First-principles data

surface reaction BH2Br_ads → BH2_ads + Br_ads on single-crystal Mo(321) by harmonic transition-state theory on rev-vdW-DF2 (remark: this method missed its lab check on barriers) -> log10 of the forward rate coefficient in s⁻¹ at 200 °C 12.7, log10 of the forward rate coefficient in s⁻¹ at 300 °C 12.7, log10 of the forward rate coefficient in s⁻¹ at 400 °C 12.7, log10 of the backward rate constant in site⁻¹ s⁻¹ at 300 °C and unit coverages -0.9, log10 of the reactive sticking probability at 300 °C 0.0
reaction Ir(acac)3* → Ir(CH3C(O)CC(CH3)O)(acac)2* + H* on Ir(111) precovered with 3.7 NH per nm², 1.61 nm² cell, acac: acetylacetonate by harmonic transition-state theory on r²SCAN+rVV10//rev-vdW-DF2 (remark: the same calculation in rev-vdW-DF2 missed its lab check on clean surfaces' barriers; the layer rearranges into a higher form than its reference, and a lower one may exist; the search may have missed a lower arrangement of the layer; may be too fast, as any rise to the separated fragments isn't counted) -> log10 of the forward rate coefficient in s⁻¹ at 200 °C 11.5, log10 of the forward rate coefficient in s⁻¹ at 300 °C 11.1, log10 of the forward rate coefficient in s⁻¹ at 400 °C 10.9
Al(CH3CH(CH3)O)(C2H5)2* → Al(C2H5)2* + CH3CH(CH3)O* on the Al-terminated γ-TiAl(110) surface by harmonic transition-state theory on optB88-vdW//rev-vdW-DF2 (remark: the same calculation in rev-vdW-DF2 missed its lab check on barriers; a reactant or product has no intact minimum) -> log10 of the forward rate coefficient in s⁻¹ at 200 °C 4.6, log10 of the forward rate coefficient in s⁻¹ at 300 °C 6.0, log10 of the forward rate coefficient in s⁻¹ at 400 °C 7.1, log10 of the reactive sticking probability at 300 °C 0.0
surface reaction Br2(ads) → 2 Br(ads) on Si-terminated MoSi2(112) (tetragonal phase) by harmonic transition-state theory on optB88-vdW//rev-vdW-DF2 (remark: the same calculation in rev-vdW-DF2 missed its lab check on barriers; the path may rise further; only an estimate, as no saddle converged) -> log10 of the forward rate coefficient in s⁻¹ at 200 °C 12.0, log10 of the forward rate coefficient in s⁻¹ at 300 °C 12.1, log10 of the forward rate coefficient in s⁻¹ at 400 °C 12.1, log10 of the backward rate constant in site⁻¹ s⁻¹ at 300 °C and unit coverages -10.7, log10 of the reactive sticking probability at 300 °C 0.0
reaction W(N(CH3)2)* → W(CH3NCH2)* + H* on Si-terminated tetragonal WSi2(112) by harmonic transition-state theory on optB88-vdW//rev-vdW-DF2 (remark: the same calculation in rev-vdW-DF2 missed its lab check on barriers; the barrier may be too low, as DFT didn't follow the whole path) -> log10 of the forward rate coefficient in s⁻¹ at 200 °C 3.7, log10 of the forward rate coefficient in s⁻¹ at 300 °C 5.3, log10 of the forward rate coefficient in s⁻¹ at 400 °C 6.4, log10 of the backward rate constant in site⁻¹ s⁻¹ at 300 °C and unit coverages 4.5
surface reaction CH2C(O)CHCO_ads → CHC(O)CHCO_ads + H_ads on single-crystal Ru(10-11) by harmonic transition-state theory on RPBE//rev-vdW-DF2 -> log10 of the forward rate coefficient in s⁻¹ at 200 °C 5.7, log10 of the forward rate coefficient in s⁻¹ at 300 °C 7.1, log10 of the forward rate coefficient in s⁻¹ at 400 °C 8.0, log10 of the backward rate constant in site⁻¹ s⁻¹ at 300 °C and unit coverages 7.0
the reaction Al(CH3CH(CH2)CH3)(CH3)* → Al(CH3)* + CH3CH(CH2)CH3* on Al-terminated Al3Ti(110) by harmonic transition-state theory on RPBE//rev-vdW-DF2 (remark: no saddle, as the path falls straight to the products) -> log10 of the forward rate coefficient in s⁻¹ at 200 °C 11.5, log10 of the forward rate coefficient in s⁻¹ at 300 °C 11.7, log10 of the forward rate coefficient in s⁻¹ at 400 °C 11.9, log10 of the backward rate constant in site⁻¹ s⁻¹ at 300 °C and unit coverages 10.1
the reaction cyclo[CH(SiCl2)CHCHCHCH]* → (Cp)* + SiCl2* on Si-terminated C49-TiSi2(021) (axes a < c < b) by harmonic transition-state theory on RPBE//rev-vdW-DF2 -> log10 of the forward rate coefficient in s⁻¹ at 200 °C 5.8, log10 of the forward rate coefficient in s⁻¹ at 300 °C 7.2, log10 of the forward rate coefficient in s⁻¹ at 400 °C 8.2, log10 of the backward rate constant in site⁻¹ s⁻¹ at 300 °C and unit coverages 5.3
C6* (chain) → CCCCC* + C* on Si-terminated NbSi2(10-12), chain-C6: a chain of bare carbon atoms by harmonic transition-state theory on rev-vdW-DF2 (remark: this method missed its lab check on barriers; the surface itself rearranges) -> log10 of the forward rate coefficient in s⁻¹ at 200 °C -7.6, log10 of the forward rate coefficient in s⁻¹ at 300 °C -3.9, log10 of the forward rate coefficient in s⁻¹ at 400 °C -1.2, log10 of the backward rate constant in site⁻¹ s⁻¹ at 300 °C and unit coverages 1.5
the reaction CH2C* → CH2* + C* on Co(0001) by harmonic transition-state theory on r²SCAN+rVV10//rev-vdW-DF2 (remark: the same calculation in rev-vdW-DF2 missed its lab check on barriers) -> log10 of the forward rate coefficient in s⁻¹ at 200 °C -3.3, log10 of the forward rate coefficient in s⁻¹ at 300 °C -0.5, log10 of the forward rate coefficient in s⁻¹ at 400 °C 1.5, log10 of the backward rate constant in site⁻¹ s⁻¹ at 300 °C and unit coverages 8.0
the reaction CO2* → CO* + O* on Al/Ni-terminated NiAl(110) by harmonic transition-state theory on optB88-vdW//rev-vdW-DF2 (remark: the same calculation in rev-vdW-DF2 missed its lab check on barriers) -> log10 of the forward rate coefficient in s⁻¹ at 200 °C 6.9, log10 of the forward rate coefficient in s⁻¹ at 300 °C 8.1, log10 of the forward rate coefficient in s⁻¹ at 400 °C 8.9, log10 of the backward rate constant in site⁻¹ s⁻¹ at 300 °C and unit coverages 1.1, log10 of the reactive sticking probability at 300 °C -1.9
CH3N(CH)CH2CN(CH)CH3* → CH3N(CH)CCH2* + CH3NCH* on Al/Co-terminated CoAl(110) by harmonic transition-state theory on optB88-vdW//rev-vdW-DF2 (remark: the same calculation in rev-vdW-DF2 missed its lab check on barriers) -> log10 of the forward rate coefficient in s⁻¹ at 200 °C 8.1, log10 of the forward rate coefficient in s⁻¹ at 300 °C 9.0, log10 of the forward rate coefficient in s⁻¹ at 400 °C 9.6, log10 of the backward rate constant in site⁻¹ s⁻¹ at 300 °C and unit coverages -0.8
cyclo[C(O)CHCHCHCHCHCHCH]* → cyclo[C(O)CCHCHCHCHCHCH]* + H* on Cu(111) by harmonic transition-state theory on r²SCAN+rVV10//rev-vdW-DF2 (remark: the same calculation in rev-vdW-DF2 missed its lab check on barriers) -> log10 of the forward rate coefficient in s⁻¹ at 200 °C -0.6, log10 of the forward rate coefficient in s⁻¹ at 300 °C 1.9, log10 of the forward rate coefficient in s⁻¹ at 400 °C 3.6, log10 of the backward rate constant in site⁻¹ s⁻¹ at 300 °C and unit coverages 7.7
amidinate ligand loss from Al(N(CH3)2)(Me-amd)* to give Al(N(CH3)2)* and Me-amd* on Al/Sc-terminated Al3Sc(111), Me-amd: N,N'-dimethylacetamidinate by harmonic transition-state theory on RPBE//rev-vdW-DF2 (remark: DFT didn't follow the whole path) -> log10 of the forward rate coefficient in s⁻¹ at 200 °C -2.5, log10 of the forward rate coefficient in s⁻¹ at 300 °C -0.1, log10 of the forward rate coefficient in s⁻¹ at 400 °C 1.5, log10 of the backward rate constant in site⁻¹ s⁻¹ at 300 °C and unit coverages 6.8
decomposition of adsorbed SiHN(C(CH3)(NCH3))(CH3) to adsorbed Me-amd and SiH on Ni-terminated δ-phase Ni2Si(100) (lattice parameters b < a < c), Me-amd: N,N'-dimethylacetamidinate by harmonic transition-state theory on r²SCAN+rVV10//rev-vdW-DF2 (remark: the same calculation in rev-vdW-DF2 missed its lab check on barriers) -> log10 of the forward rate coefficient in s⁻¹ at 200 °C 3.7, log10 of the forward rate coefficient in s⁻¹ at 300 °C 5.3, log10 of the forward rate coefficient in s⁻¹ at 400 °C 6.5, log10 of the backward rate constant in site⁻¹ s⁻¹ at 300 °C and unit coverages 7.9
the reaction CO* → C* + O* on Rh(111) precovered with 4.0 CHC per nm², 1.01 nm² cell by harmonic transition-state theory on optB88-vdW//rev-vdW-DF2 (remark: the same calculation in rev-vdW-DF2 missed its lab check on clean surfaces' barriers; the surface itself rearranges; the barrier may be too high, as the path starts above the reactants' lowest state; the layer rearranges into a higher form than its reference, and a lower one may exist) -> log10 of the forward rate coefficient in s⁻¹ at 200 °C -25.3, log10 of the forward rate coefficient in s⁻¹ at 300 °C -18.7, log10 of the forward rate coefficient in s⁻¹ at 400 °C -14.1
the reaction SiH3N(CH3)2* → SiH2N(CH3)2* + H* on Si-terminated NiSi2(111) by harmonic transition-state theory on rev-vdW-DF2 (remark: this method missed its lab check on barriers) -> log10 of the forward rate coefficient in s⁻¹ at 200 °C 9.4, log10 of the forward rate coefficient in s⁻¹ at 300 °C 9.8, log10 of the forward rate coefficient in s⁻¹ at 400 °C 10.1, log10 of the backward rate constant in site⁻¹ s⁻¹ at 300 °C and unit coverages 6.3, log10 of the reactive sticking probability at 300 °C -0.9
SiH2 transfer from adsorbed cyclo[CH(SiH2)CHCHCHCH] to the Si-terminated (011) surface of MnP-type RhSi (indexed with b < a < c) to leave adsorbed Cp by harmonic transition-state theory on r²SCAN+rVV10//rev-vdW-DF2 (remark: the same calculation in rev-vdW-DF2 missed its lab check on barriers) -> log10 of the forward rate coefficient in s⁻¹ at 200 °C 4.8, log10 of the forward rate coefficient in s⁻¹ at 300 °C 6.4, log10 of the forward rate coefficient in s⁻¹ at 400 °C 7.6, log10 of the backward rate constant in site⁻¹ s⁻¹ at 300 °C and unit coverages 10.7
dissociation of Rh(cyclo[CCHCHCHCH])(C2H4)2* into Rh(C2H4)2* and cyclo[CCHCHCHCH]* on Al/Rh-terminated RhAl(110) by harmonic transition-state theory on r²SCAN+rVV10//rev-vdW-DF2 (remark: the same calculation in rev-vdW-DF2 missed its lab check on barriers) -> log10 of the forward rate coefficient in s⁻¹ at 200 °C 6.3, log10 of the forward rate coefficient in s⁻¹ at 300 °C 7.5, log10 of the forward rate coefficient in s⁻¹ at 400 °C 8.4, log10 of the backward rate constant in site⁻¹ s⁻¹ at 300 °C and unit coverages 8.0
reaction Al(Me-amd)(CH3)2* → Al(CH3)2* + Me-amd* on Al-terminated RuAl(100), Me-amd: N,N'-dimethylacetamidinate by harmonic transition-state theory on rev-vdW-DF2 (remark: this method missed its lab check on barriers) -> log10 of the forward rate coefficient in s⁻¹ at 200 °C 5.9, log10 of the forward rate coefficient in s⁻¹ at 300 °C 7.5, log10 of the forward rate coefficient in s⁻¹ at 400 °C 8.6, log10 of the backward rate constant in site⁻¹ s⁻¹ at 300 °C and unit coverages 7.0, log10 of the reactive sticking probability at 300 °C 0.0
the reaction Ti(NH3)CpCl2* → Ti(HCl)(NH2)CpCl* on N/Ti-terminated TiN(100) by harmonic transition-state theory on RPBE//rev-vdW-DF2 (remark: only an estimate, as no saddle converged) -> log10 of the forward rate coefficient in s⁻¹ at 200 °C -11.4, log10 of the forward rate coefficient in s⁻¹ at 300 °C -6.9, log10 of the forward rate coefficient in s⁻¹ at 400 °C -3.8
CH3CHCHC(ads) → CH3CCHC(ads) + H(ads) on IrAl(110) with mixed Al/Ir termination by harmonic transition-state theory on rev-vdW-DF2 (remark: this method missed its lab check on barriers) -> log10 of the forward rate coefficient in s⁻¹ at 200 °C 4.3, log10 of the forward rate coefficient in s⁻¹ at 300 °C 5.9, log10 of the forward rate coefficient in s⁻¹ at 400 °C 7.0, log10 of the backward rate constant in site⁻¹ s⁻¹ at 300 °C and unit coverages 4.1